First-principles data

- TiVCr<sub>2</sub>C<sub>4</sub> [P-3m1, no. 164]: r²SCAN ΔE<sub>f</sub> -0.29 eV/atom
- K<sub>2</sub>Ge<sub>2</sub>TeO<sub>8</sub> [C2/m, no. 12]: r2SCAN+rVV10 ΔE<sub>f</sub> -1.65 eV/atom
- BaRu<sub>2</sub>C<sub>2</sub> [I4/mmm, no. 139]: r²SCAN ΔE<sub>f</sub> 0.05 eV/atom
- Sr<sub>2</sub>InPaO<sub>6</sub> [I4/m, no. 87]: GGA-PBE ΔE<sub>f</sub> -2.83 eV/atom
- TiPtAl [P6<sub>3</sub>/mmc, no. 194]: r²SCAN ΔE<sub>f</sub> -0.98 eV/atom
- CoMnF<sub>6</sub> [P-1, no. 2]: r2SCAN+U ΔE<sub>f</sub> -2.49 eV/atom
- Li<sub>5</sub>In [C2/m, no. 12]: r²SCAN ΔE<sub>f</sub> -0.22 eV/atom
- Sc<sub>2</sub>Ti<sub>3</sub>Si<sub>3</sub> [P6<sub>3</sub>/mcm, no. 193]: GGA-PBE ΔE<sub>f</sub> -0.64 eV/atom
- LiAlSiO<sub>4</sub> [Pc, no. 7]: GGA-PBE ΔE<sub>f</sub> -2.77 eV/atom [measured: LiAlSiO4 (eucryptite): formation enthalpy = -507.1 kcal/mol, or -3.141 eV/atom (298 K)]
- EuSbO<sub>4</sub> [P2<sub>1</sub>/c, no. 14]: r²SCAN ΔE<sub>f</sub> -2.29 eV/atom
- Mo<sub>3</sub>B [P6<sub>3</sub>22, no. 182]: r²SCAN ΔE<sub>f</sub> 0.04 eV/atom
- CrFeCoB4 [Imm2]: GGA-PBE ΔE<sub>f</sub> -0.41 eV/atom
- Li<sub>5</sub>PO [Cmc2<sub>1</sub>, no. 36]: r2SCAN+rVV10 ΔE<sub>f</sub> -1.27 eV/atom
- ScTaCo<sub>6</sub>B<sub>4</sub> [P6/mmm, no. 191]: r²SCAN ΔE<sub>f</sub> -0.38 eV/atom
- Nb2Mn4FeB2 [Pmmn]: r²SCAN ΔE<sub>f</sub> -0.33 eV/atom
- Cu(NO<sub>3</sub>)<sub>2</sub> [Cmce, no. 64]: r2SCAN+rVV10 ΔE<sub>f</sub> -0.36 eV/atom [measured: Cu(NO3)2 (phase not stated): formation enthalpy = -303 kJ/mol (298 K)]
- Zn<sub>4</sub>Te<sub>3</sub>Se [P-4m2, no. 115]: r2SCAN+rVV10 ΔE<sub>f</sub> -0.59 eV/atom
- Fe<sub>6</sub>RuBe<sub>2</sub> [R-3, no. 148]: r²SCAN ΔE<sub>f</sub> 0.02 eV/atom
- RbCrF6 [R-3]: r2SCAN+U ΔE<sub>f</sub> -2.62 eV/atom
- layered perovskite Li<sub>2</sub>La<sub>2</sub>Ti<sub>3</sub>O<sub>10</sub>: r²SCAN ΔE<sub>f</sub> -3.35 eV/atom
- hexagonal Ba2CrRuO6 [#186]: PBE+U ΔE<sub>f</sub> -2.40 eV/atom
- YRhGe<sub>3</sub> [I4mm, no. 107]: r²SCAN ΔE<sub>f</sub> -0.65 eV/atom
- SrUO<sub>4</sub> [Pbcm, no. 57]: r²SCAN ΔE<sub>f</sub> -3.43 eV/atom [measured: formation enthalpy = -1988.4 kJ/mol (β, 298 K, solution calorimetry)]
- CaPbF<sub>6</sub> [Fm-3m, no. 225]: HSE ΔE<sub>f</sub> -2.79 eV/atom